First-principles data

[r2SCAN meta-GGA] Ge3Si2C (Cm): average Ge nearest-neighbor distance = 2.139 Å
[r2SCAN meta-GGA] Sn2Ge5C (Pm): average Ge nearest-neighbor distance = 2.278 Å